When F on the C site next to Mg on the Si site (FC–MgSi) in 4H-SiC (4H polytype, charge 0, spin 1/2, on the hexagonal site of C and the quasi-cubic site of Si, about C1 symmetry, nucleus: Si with 4 C at 1.87 to 1.89 Å, 2.92 Å from the atom with the most spin) is calculated with HSE06 (remark: this charge is never the stable one), the net unpaired spin inside the atomic Voronoi polyhedron is 0.023 electrons, the net s-electron spin within the atom's projector augmented-wave sphere is 0.003 electrons, the Np↑ − Np↓ in the atom's PAW sphere is 0.005 electrons and the integrated d spin density inside the atomic PAW sphere is 0.005 electrons.

We ran DD-PBE0 on HSE06 geometries on La on Hf's site next to W on Hf's site in monoclinic HfO2 (P21/c) (charge 0, spin 1/2, about C1 symmetry, nucleus: W with 7 O at 1.92 to 2.23 Å, part of the defect and with the most spin) and found that its net unpaired spin inside the atomic Voronoi polyhedron is 0.737 electrons.

When Pb on the Si site (PbSi) in alpha-quartz SiO2 (No. 154) (charge -1, spin 1/2, about C1 symmetry, nucleus: Si with 4 O at 1.57 to 1.63 Å, 3.39 Å from the atom with the most spin) is calculated with r²SCAN on HSE06 geometries, the net unpaired spin inside the atomic Voronoi polyhedron is 0.005 electrons.

We ran HSE06 on Ga on the Zr site next to a F interstitial defect (Ga_Zr–F_i) in monoclinic ZrO2 (charge -1, spin 1/2, about C1 symmetry, nucleus: F with 3 Zr at 2.15 to 2.68 Å and 3 O at 2.38 to 2.45 Å, part of the defect, 2.38 Å from the atom with the most spin) (remark: this charge is never the stable one) and found that its net unpaired spin inside the atomic Voronoi polyhedron is 0.000 electrons and its Np↑ − Np↓ in the atom's PAW sphere is 0.001 electrons.

When interstitial F next to interstitial O in zinc-blende SiGe (F-43m) (an ordered alloy, charge 0, spin 1/2, about Cs symmetry, nucleus: Si with 4 Ge at 2.39 to 2.43 Å and 1 F at 2.70 Å, 6.13 Å from the atom with the most spin, mean of 2 alike) is calculated with HSE06 (remark: this charge is never the stable one; sensitive to the k-mesh), the net unpaired spin inside the atomic Voronoi polyhedron is 0.020 electrons, the net s-electron spin within the atom's projector augmented-wave sphere is 0.001 electrons and the Np↑ − Np↓ in the atom's PAW sphere is 0.009 electrons.

We ran PBEsol on HSE06 geometries on Pt on the Al site (PtAl) in α-Al2O3 (No. 167) (charge 0, spin 1/2, about C1 symmetry, nucleus: Pt with 6 O at 2.00 to 2.19 Å, part of the defect and with the most spin) and found that its net unpaired spin inside the atomic Voronoi polyhedron is 0.571 electrons.

When Cr on the Sn site (CrSn) in rutile SnO2 (No. 136) (charge +2, spin 1, about C2v symmetry, nucleus: Sn with 6 O at 2.05 to 2.13 Å, 3.16 Å from the atom with the most spin, mean of 2 alike) is calculated with PBEsol on HSE06 geometries, the net unpaired spin inside the atomic Voronoi polyhedron is 0.016 electrons.

When Os on the Si site (OsSi) in β-Si3N4 (charge +2, spin 1, about Cs symmetry, nucleus: Os with 4 N at 1.81 to 1.89 Å, part of the defect and with the most spin) is calculated with HSE06 (remark: the ground state is unsure), the net unpaired spin inside the atomic Voronoi polyhedron is 1.043 electrons, the net s-electron spin within the atom's projector augmented-wave sphere is 0.055 electrons, the Np↑ − Np↓ in the atom's PAW sphere is 0.009 electrons, the integrated d spin density inside the atomic PAW sphere is 1.026 electrons and the f-orbital spin population in the atom's PAW sphere is -0.004 electrons.

We ran PBEsol on HSE06 geometries on Cr on the Ti site (CrTi) in tetragonal SrTiO3 (charge +1, spin 1/2, about C1 symmetry, nucleus: Cr with 6 O at 1.75 to 2.11 Å, part of the defect and with the most spin) (remark: some of the distortion may be the host's own) and found that its net unpaired spin inside the atomic Voronoi polyhedron is 0.897 electrons.

When Si on the In site next to a P vacancy defect (SiIn–VP) in zincblende InP (charge +1, spin 1/2, about Cs symmetry, nucleus: P with 4 In at 2.54 to 2.59 Å, 6.62 Å from the atom with the most spin, mean of 2 alike) is calculated with DD-PBE0 on HSE06 geometries, the net unpaired spin inside the atomic Voronoi polyhedron is 0.018 electrons.

We ran PBEsol on HSE06 geometries on a Fe interstitial defect (Fe_i) in zincblende GaAs (No. 216) (charge +1, spin 3/2, about C3v symmetry, nucleus: Ga with 4 As at 2.41 to 2.53 Å and 1 Fe at 2.56 Å, 2.56 Å from the atom with the most spin, mean of 3 alike) and found that its net unpaired spin inside the atomic Voronoi polyhedron is 0.000 electrons.

We ran r²SCAN on HSE06 geometries on Ge on Al's site next to Zr on Al's site in wurtzite AlN (P63mc) (charge +1, spin 1/2, about Cs symmetry, nucleus: Al with 4 N at 1.85 to 1.90 Å, 3.2 Å from the atom with the most spin, mean of 2 alike) (remark: this charge is never the stable one) and found that its net unpaired spin inside the atomic Voronoi polyhedron is 0.005 electrons.

We ran DD-PBE0 on HSE06 geometries on Te on the P site next to a P vacancy defect (TeP–VP) in cubic GaP (charge +1, spin 1/2, about C1 symmetry, nucleus: P with 4 Ga at 2.35 to 2.43 Å, 5.78 Å from the atom with the most spin) (remark: this charge is never the stable one) and found that its net unpaired spin inside the atomic Voronoi polyhedron is 0.027 electrons.

When Ti on Hf's site next to Y on Zr's site in HfZrO4 (Pc) (polar orthorhombic phase, Hf and Zr in alternate (001) planes, charge 0, spin 1/2, about C1 symmetry, nucleus: Y with 8 O at 2.16 to 3.02 Å, part of the defect, 2.38 Å from the atom with the most spin) is calculated with DD-PBE0 on HSE06 geometries (remark: a lower, rearranged state exists), the net unpaired spin inside the atomic Voronoi polyhedron is -0.001 electrons.

We ran HSE06 on Co on La's site in hexagonal La2O3 (P-3m1) (charge 0, spin 2, about Cs symmetry, nucleus: La with 7 O at 2.33 to 2.76 Å, 3.34 Å from the atom with the most spin, mean of 2 alike) and found that its net unpaired spin inside the atomic Voronoi polyhedron is -0.001 electrons, its Np↑ − Np↓ in the atom's PAW sphere is 0.001 electrons and its integrated d spin density inside the atomic PAW sphere is -0.002 electrons.

We ran DD-PBE0 on HSE06 geometries on substitutional Be (BeSi) in diamond cubic Si (No. 227) (charge -1, spin 1/2, about Cs symmetry, nucleus: Si with 4 Si at 2.36 to 2.37 Å, 3.91 Å from the atom with the most spin) (remark: probably depends on the cell's size) and found that its net unpaired spin inside the atomic Voronoi polyhedron is 0.022 electrons.

We ran HSE06 on Al on the Y site next to Si on the Y site (AlY–SiY) in C-type Y2O3 (charge 0, spin 1/2, on the Y site with 6 O at a mean 2.28 Å and the Y site with 6 O at a mean 2.28 Å, about C1 symmetry, nucleus: Y with 6 O at 2.20 to 2.72 Å, with the most spin) (remark: this charge is never the stable one) and found that its net unpaired spin inside the atomic Voronoi polyhedron is 0.243 electrons, its net s-electron spin within the atom's projector augmented-wave sphere is 0.019 electrons, its Np↑ − Np↓ in the atom's PAW sphere is 0.038 electrons, its integrated d spin density inside the atomic PAW sphere is 0.101 electrons and its f-orbital spin population in the atom's PAW sphere is 0.002 electrons.

We ran HSE06 on a Si-on-Hf antisite next to a Hf vacancy defect (SiHf–VHf) in zircon-type HfSiO4 (charge -1, spin 1/2, about C1 symmetry, nucleus: Si with 4 O at 1.61 to 1.70 Å, 1.7 Å from the atom with the most spin) and found that its net unpaired spin inside the atomic Voronoi polyhedron is -0.005 electrons, its net s-electron spin within the atom's projector augmented-wave sphere is -0.004 electrons, its Np↑ − Np↓ in the atom's PAW sphere is -0.009 electrons and its integrated d spin density inside the atomic PAW sphere is 0.002 electrons.

When Mn on the Ga site next to a F interstitial defect (Mn_Ga–F_i) in wurtzite GaN (charge +2, spin 1/2, about Cs symmetry, nucleus: Mn with 4 N at 1.56 to 1.90 Å, part of the defect and with the most spin) is calculated with r²SCAN on HSE06 geometries (remark: may be spin-contaminated), the net unpaired spin inside the atomic Voronoi polyhedron is 1.323 electrons.

When Be on C's site next to a vacancy of C in C (Fd-3m) (charge -2, spin 1, about C3v symmetry, nucleus: C with 3 C at 1.51 to 1.52 Å, with the most spin, mean of 3 alike) is calculated with r²SCAN on HSE06 geometries, the net unpaired spin inside the atomic Voronoi polyhedron is 0.481 electrons.